Calculated properties

At the MS-B86bl level, Pb2SnCdTe4 (R3m, no. 160) (R3m chemical order, 10% hetero-pairs) (remark: doubtful: it includes the strain energy of another functional's geometry) shows an energy relative to the R-3m order of 0.172 meV/atom.

According to optB86b-vdW, CaZrN2 (R-3m) (P2/m order with 50% unlike pairs) (remark: doubtful: it includes the strain energy of another functional's geometry) has an energy relative to the R-3m order of -0.005 meV/atom.

According to SOGGA, CdSn3Se4 (R-3m) (R3m order with 12% unlike pairs) (remark: doubtful: it includes the strain energy of another functional's geometry) has an energy relative to the R-3m order of -7.442 meV/atom.

According to TM, Y5Ti3N8 (I4/mmm) (C2/m order with 58% unlike pairs) (remark: doubtful: it includes the strain energy of another functional's geometry) has an energy relative to the R-3m order of 70.89 meV/atom.

According to vdW-DF-cx, ordered Hf0.75Zr0.25S2 (P2/m, no. 10) (remark: doubtful: it includes the strain energy of another functional's geometry) has an energy relative to the R-3m order of 0.103 meV/atom.

According to vdW-DF-C09, PdAu (Fd-3m) (remark: doubtful: it includes the strain energy of another functional's geometry) has an energy relative to the R-3m order of -0.305 meV/atom.

At the optPBE-vdW level, ordered ScAs0.5Sb0.5 (R-3m, no. 166) (P2/m chemical order, 50% hetero-pairs) (remark: doubtful: it includes the strain energy of another functional's geometry) shows an energy relative to the R-3m order of 0.006 meV/atom.

According to MACE-MPA-0 (machine-learned potential), La2InTe (P2/m, no. 10) (remark: doubtful) has an energy relative to the R-3m order of 4.383 meV/atom.

According to HSE06, SrScS2 (P4/mmm, no. 123) (remark: doubtful: it includes the strain energy of another functional's geometry) has an energy relative to the R-3m order of 167.2 meV/atom.

According to PBEsol, La2PAs (Fd-3m) has an energy relative to the R-3m order of 0.003 meV/atom.

According to RPA@r²SCAN, Sb2AsTe (C2/m, no. 12) (P2/m chemical order, 50% hetero-pairs) (remark: doubtful: it includes the strain energy of another functional's geometry) has an energy relative to the R-3m order of 1.424 meV/atom.

At the HSE06 level, LiYbTe2 (Imma) shows an energy relative to the R-3m order of 55.22 meV/atom.

According to BEEF-vdW, La4AgZn2Al (C2/m, no. 12) (chemically ordered, C2/m) (remark: doubtful: it includes the strain energy of another functional's geometry) has an energy relative to the R-3m order of -1.624 meV/atom.